compound, symmetry, system, method, remark, result
Ge4N4SO, Cm, -, LDA, -, "calculated direct gap E_g,dir 2.290 eV"
chalcopyrite BeSiN2, I-42d, -1.6% uniaxial strain along [001], mBJ, -, directional harmonic mean hole mass ⟨1/m_h*⟩⁻¹ 0.814 m0
awaruite (FeNi3), -, -, MEAM (force field), -, incompressibility 184 GPa
GeHfO4, "Pmmn, no. 59", -, LDA, -, electron band mass 0.35 m0
Al3Ga4InN8, "Cm, no. 8", +1% uniaxial strain along [001], SevenNet-0 (machine-learned potential), -, mean atomic volume 11.8 Å3/atom
AlInS3, "Cm, no. 8", "-3% uniaxial strain along [010], other dimensions held", revPBE+D3(BJ), -, electron band mass 0.33 m0
Fe2PSbSe6, -, "two-dimensional (2D) nanosheet, +6% biaxial strain in its plane", LDA, -, net magnetic moment μ 0.18 μB per atom
InLi2Ni, "F-43m, no. 216", -, LDA, -, mean atomic volume 13.7 Å3/atom
ZrS2, P21/c, -, PBEsol, -, directional harmonic mean hole mass ⟨1/m_h*⟩⁻¹ 0.429 m0
Na2PdC2, P-3m1, +2.4% biaxial strain in the (0001) plane, PBEsol, -, out-of-plane strain ε_⊥ for the (0001) orientation -0.196 %
Bi2Te3, -, "two-dimensional (2D) nanosheet, +2% biaxial strain in its plane", PBE+D3, -, ionization potential (IP) 5.53 eV
CoFe, "P-6m2, no. 187", -, BLYP, -, ΔE_f 0.18 eV per atom
C3Ge2Si5, "I-4m2, no. 119", +1.2% uniaxial strain along [001], PET-MAD-S 1.6 (machine-learned potential), -, mean atomic volume 13.8 Å3/atom
MoSSe, "P-3m1, no. 164", -, PBE+D3(BJ), -, shear modulus (VRH average) 33.74 GPa; aggregate Young's modulus Y (VRH) 84.41 GPa; elastic modulus C11 204.5 GPa; elastic modulus C12 51.65 GPa; elastic modulus C13 18.61 GPa
AsBi4BrO4, "C2/m, no. 12", -, PBE, -, cell parameter a 12.93 Å; b lattice parameter 3.927 Å; length of lattice vector c 8.148 Å; ρ 8.725 g cm⁻³; mean nearest-neighbour (NN) spacing 2.437 Å; cell angle beta (conventional cell) 103.9 degrees
Pb3Cd2S4Se, R3m, -, PBEsol, -, directional harmonic mean hole mass ⟨1/m_h*⟩⁻¹ 0.401 m0
Ba2O6RuTa, "Fm-3m, no. 225", -, PBE, -, ΔE_f -2.49 eV per atom
BaO6PbSnTi, "Ama2, no. 40", -, LAK, doubtful, directional harmonic mean hole mass ⟨1/m_h*⟩⁻¹ 1.423 m0
VReSe4, P-6m2, at 6 GPa, rev-vdW-DF2, -, electronic density of states near the Fermi level (within about 0.2 eV) 0.807 states/eV per atom; maximum spin magnetic moment on a single atom 0.000 Bohr magnetons
Nb4OP2, "P-6m2, no. 187", -, PBE, -, mean atomic volume 16.0 Å3/atom
Mn2OS, P-6m2, at 10 GPa, PBEsol, -, net magnetic moment μ 1.15 μB per atom
AgPb, "Pm-3m, no. 221", -, PBE, -, mean atomic volume 24.5 Å3/atom
CdCl4Ni, "C2/m, no. 12", -1.2% uniaxial strain along [010], rVV10, -, mean atomic volume 22.4 Å3/atom
Hg4Mg3S2Se5, "R3m, no. 160", -, PBE, -, ΔE_f -0.64 eV per atom